DFT results

compound; space group; system; method; remark; result
sapphire (aluminum(III) oxide); -; defect pair of a C-for-O substitution and a Mg-for-Al substitution, lowest-energy configuration for each charge state; HSE; "the supercell may bias an open shell's anisotropy; not checked against measurements"; "minimum principal component of the elastic dipole tensor for q = 0 (positive = expansive) 8.0 eV; median of the three elastic dipole tensor eigenvalues for the defect with charge 0 (positive when the crystal tends to expand) 14.1 eV; largest principal value of the elastic dipole tensor in charge state 0 (positive for lattice expansion) 24.0 eV"
4H-SiC; P63mc; F on C's site next to a vacancy of C, on the quasi-cubic site of C and the quasi-cubic site of C, net spin 1 μB at charge 0 and 0 μB at charge -1; r²SCAN; -; "ΔQ (0/-1) 4.83 amu^½ Å; maximum atomic displacement between charge states 0 and -1 0.80 Å"
zinc telluride; F-43m; B-for-Zn substitution, defect charge +1, carrier-phonon scattering not included; PBEsol (partly with r²SCAN force constants) + T-matrix and Boltzmann transport; "the same calculation in r2SCAN missed its lab check on dopants that give free carriers; the defect's scattering is probably a little low"; "κ_L at room temperature with 1 × 10¹⁷ defects/cm³ 21.6 W/(m·K); phonon thermal conductivity at room temperature and a defect density of 1 × 10¹⁸ cm⁻³ 21.5 W/(m·K); phononic thermal conductivity at room temperature with 1 × 10¹⁹ defects per cubic centimetre 20.9 W/(m·K); κ_L at room temperature with 1 × 10²⁰ defects/cm³ 16.7 W/(m·K); phonon thermal conductivity at room temperature and a defect density of 1 × 10²¹ cm⁻³ 7.46 W/(m·K)"
elemental ruthenium; P63/mmc; Cu-S pair (Cu on Ru's site and S on Ru's site), periodic simulation cell of 96 sites; r²SCAN; "not checked against measurements; only an order of magnitude, with no vibrational entropy"; "log10 of the equilibrium association constant K = [XY]/([X][Y]) in dilute solution at 100 °C (pair and free-solute concentrations per host atom) 5.6; log10 of the equilibrium association constant K = [XY]/([X][Y]) in dilute solution at 400 °C (pair and free-solute concentrations per host atom) 3.4"
(110) ZnF2 surface; -; ligand transfer F* + SiCl(CH3)3 → Cl* + SiF(CH3)3, which hands Cl to a top Zn atom (originally bonded to 5 F), 1.65 nm² surface cell; r²SCAN+rVV10; -; length of the newly formed Cl-Zn bond in the product 2.59 Å
C interstitial near the nitrided SiO2/4H-SiC interface on the polar faces; -; 0.6 Å into the amorphous SiO2 from interface 2, the C face, (000-1), of 4H-SiC against nitrided SiO2, bonded to 1 C + 3 Si at charge +2, bonded to 1 C + 2 Si at charge -4, Fermi level at the VBM of 4H-SiC, against graphite; r²SCAN; "one site in one model; its depth differs with its charge; not checked against measurements"; "defect formation energy E_f for q = +2 2.31 eV; defect formation energy E_f for q = +1 2.20 eV"
interstitial Mg in a-SiCN:H with 21 at.% H; -; net charge +2, mean of per-cell minimum-energy sites; r²SCAN; "this method missed its lab check; the glass is a bond-switching model; the guest binds to a flaw of the glass in some cells"; NN distance around Mg 2.02 Å
bixbyite diindium trioxide; Ia-3; Au-for-In substitution, In site type: 6 × O at mean 2.19 Å, spin polarization 1 μB at q = +1 and 0 μB at q = 0, metastable minimum used for q = +1; HISS; one charge is never the lowest (negative U); "ΔQ (+1/0) 3.01 amu^½ Å; maximum atomic displacement between charge states +1 and 0 0.29 Å"